When an isolated pair of neutral Se and Hg atoms (lowest electronic state found, relative to the separate atoms) is calculated with scalar-relativistic r2SCAN (remark: not checked against measurements), the two-body interaction energy at 1.4 Å separation is 36.03 eV, the two-body interaction energy at 1.5 Å separation is 22.72 eV, the two-body interaction energy at 1.6 Å separation is 14.06 eV, the two-body interaction energy at 1.8 Å separation is 4.779 eV, the two-body interaction energy at 2 Å separation is 1.065 eV and the two-body interaction energy at 2.2 Å separation is -0.172 eV.
We ran scalar-relativistic CCSD(T) on the Ar–Sr pair (neutral atoms, isolated) (lowest state found, referenced to the free atoms) (remark: not checked against measurements; less sure, as one determinant describes the pair poorly) and found that its two-body interaction energy at 1.1 Å separation is 98.67 eV.
We ran scalar-relativistic PBE0 on the Br–Sb pair (neutral atoms, isolated) (lowest state found, referenced to the free atoms) (remark: not checked against measurements) and found that its two-body interaction energy at 0.7 Å separation is 890.4 eV, its two-body interaction energy at 0.8 Å separation is 542.6 eV, its two-body interaction energy at 0.9 Å separation is 333.8 eV, its two-body interaction energy at 1 Å separation is 211.6 eV, its two-body interaction energy at 1.1 Å separation is 138.4 eV and its two-body interaction energy at 1.2 Å separation is 92.30 eV.
We ran scalar-relativistic PBE0 on the He–Zr pair (neutral atoms, isolated) (lowest state found, referenced to the free atoms) (remark: not checked against measurements) and found that its two-body interaction energy at 0.3 Å separation is 725.4 eV, its two-body interaction energy at 0.35 Å separation is 523.1 eV, its two-body interaction energy at 0.4 Å separation is 383.6 eV, its two-body interaction energy at 0.45 Å separation is 284.0 eV, its two-body interaction energy at 0.5 Å separation is 212.5 eV and its two-body interaction energy at 0.6 Å separation is 123.3 eV.
We ran scalar-relativistic MP2 on an isolated pair of neutral H and Fe atoms (lowest electronic state found, relative to the separate atoms) (remark: not checked against measurements; less sure, as one determinant describes the pair poorly) and found that its two-body interaction energy at 1.1 Å separation is 0.596 eV, its two-body interaction energy at 1.2 Å separation is -0.617 eV and its two-body interaction energy at 1.3 Å separation is -1.320 eV.
We ran scalar-relativistic MP2 on an isolated pair of neutral Cu and Pt atoms (lowest electronic state found, relative to the separate atoms) (remark: not checked against measurements) and found that its two-body interaction energy at 0.9 Å separation is 267.3 eV.
When the P–Rb pair (neutral atoms, isolated) (lowest state found, referenced to the free atoms) is calculated with scalar-relativistic Hartree-Fock (remark: not checked against measurements), the two-body interaction energy at 1.8 Å separation is 7.292 eV, the two-body interaction energy at 2 Å separation is 4.504 eV, the two-body interaction energy at 2.2 Å separation is 2.720 eV, the two-body interaction energy at 2.4 Å separation is 1.249 eV and the two-body interaction energy at 2.6 Å separation is 0.454 eV.
We ran scalar-relativistic Hartree-Fock on the Mn–Mo pair (neutral atoms, isolated) (lowest state found, referenced to the free atoms) (remark: not checked against measurements) and found that its two-body interaction energy at 1.2 Å separation is 42.53 eV, its two-body interaction energy at 1.3 Å separation is 28.65 eV, its two-body interaction energy at 1.4 Å separation is 20.35 eV, its two-body interaction energy at 1.5 Å separation is 14.90 eV, its two-body interaction energy at 1.6 Å separation is 11.12 eV and its two-body interaction energy at 1.8 Å separation is 6.305 eV.
We ran scalar-relativistic LDA on the Ru–Ba pair (neutral atoms, isolated) (lowest state found, referenced to the free atoms) (remark: not checked against measurements) and found that its two-body interaction energy at 0.8 Å separation is 657.1 eV, its two-body interaction energy at 0.9 Å separation is 414.1 eV, its two-body interaction energy at 1 Å separation is 258.6 eV, its two-body interaction energy at 1.1 Å separation is 159.9 eV, its two-body interaction energy at 1.2 Å separation is 97.85 eV and its two-body interaction energy at 1.3 Å separation is 58.98 eV.
We ran scalar-relativistic ωB97M-V on the Ar–Nb pair (neutral atoms, isolated) (lowest state found, referenced to the free atoms) (remark: not checked against measurements) and found that its two-body interaction energy at 1.2 Å separation is 58.03 eV, its two-body interaction energy at 1.3 Å separation is 39.42 eV, its two-body interaction energy at 1.4 Å separation is 27.03 eV, its two-body interaction energy at 1.5 Å separation is 18.57 eV, its two-body interaction energy at 1.6 Å separation is 12.73 eV and its two-body interaction energy at 1.8 Å separation is 5.876 eV.
When an isolated pair of neutral Nb and Xe atoms (lowest electronic state found, relative to the separate atoms) is calculated with scalar-relativistic ωB97M-V (remark: not checked against measurements), the two-body interaction energy at 0.35 Å separation is 8520.6 eV, the two-body interaction energy at 0.4 Å separation is 5858.0 eV, the two-body interaction energy at 0.45 Å separation is 4215.9 eV, the two-body interaction energy at 0.5 Å separation is 3139.9 eV, the two-body interaction energy at 0.6 Å separation is 1811.5 eV and the two-body interaction energy at 0.7 Å separation is 1056.6 eV.
When an isolated pair of neutral Cl and Au atoms (lowest electronic state found, relative to the separate atoms) is calculated with scalar-relativistic CCSD(T) (remark: not checked against measurements), the two-body interaction energy at 1.1 Å separation is 86.80 eV, the two-body interaction energy at 1.2 Å separation is 54.59 eV, the two-body interaction energy at 1.3 Å separation is 34.00 eV, the two-body interaction energy at 1.4 Å separation is 20.56 eV, the two-body interaction energy at 1.5 Å separation is 11.72 eV and the two-body interaction energy at 1.6 Å separation is 5.944 eV.
We ran scalar-relativistic PBE0 on a homonuclear pair of neutral hydrogen atoms in isolation (lowest state found, referenced to the free atoms) (remark: not checked against measurements) and found that its two-body interaction energy at 0.25 Å separation is 15.70 eV, its two-body interaction energy at 0.3 Å separation is 8.446 eV, its two-body interaction energy at 0.35 Å separation is 3.827 eV, its two-body interaction energy at 0.4 Å separation is 0.796 eV, its two-body interaction energy at 0.45 Å separation is -1.220 eV and its two-body interaction energy at 0.5 Å separation is -2.562 eV.
We ran scalar-relativistic LDA on the Zn–Ge pair (neutral atoms, isolated) (lowest state found, referenced to the free atoms) (remark: not checked against measurements) and found that its two-body interaction energy at 0.25 Å separation is 9801.3 eV, its two-body interaction energy at 0.3 Å separation is 6448.6 eV, its two-body interaction energy at 0.35 Å separation is 4288.3 eV, its two-body interaction energy at 0.4 Å separation is 2910.2 eV, its two-body interaction energy at 0.45 Å separation is 2054.7 eV and its two-body interaction energy at 0.5 Å separation is 1499.0 eV.
When the Si–Rb pair (neutral atoms, isolated) (lowest state found, referenced to the free atoms) is calculated with scalar-relativistic MP2 (remark: not checked against measurements), the two-body interaction energy at 1.3 Å separation is 36.15 eV, the two-body interaction energy at 1.4 Å separation is 24.75 eV, the two-body interaction energy at 1.5 Å separation is 17.09 eV, the two-body interaction energy at 1.6 Å separation is 11.93 eV, the two-body interaction energy at 1.8 Å separation is 5.982 eV and the two-body interaction energy at 2 Å separation is 3.044 eV.
We ran scalar-relativistic Hartree-Fock on the Be–Ge pair (neutral atoms, isolated) (lowest state found, referenced to the free atoms) (remark: not checked against measurements) and found that its two-body interaction energy at 1.4 Å separation is 6.733 eV, its two-body interaction energy at 1.5 Å separation is 4.140 eV, its two-body interaction energy at 1.6 Å separation is 2.343 eV, its two-body interaction energy at 1.8 Å separation is 0.345 eV and its two-body interaction energy at 2 Å separation is -0.664 eV.